Calculated properties

crystal  space group  method  average distance from La to its 8 nearest neighbors [angstrom]
LaNbO4  P2/c  DFT-r2SCAN  2.505